Simulation summary

- (101)-oriented α-cristobalite SiO2 with a single-silanol surface concentration of 4.9 × 10¹⁴ cm⁻², C atom (in CH4Cl2HfN; bonded to 3 H and N) of the adsorbed product of the step O-HfCl3* + MeNH2 → O-HfCl2(NHMe)* + HCl (earlier: HfCl4 binds at O-H and loses Cl as HCl), coverage 0.61 per nm²: r2SCAN ΔSCF on r2SCAN+rVV10 geometries (remark: its lab check passed, but had no case like this; the product may have lower forms) carbon 1s ionisation energy referred to the adsorbate-free surface's vacuum level after calibration against a single measured line 291.10 eV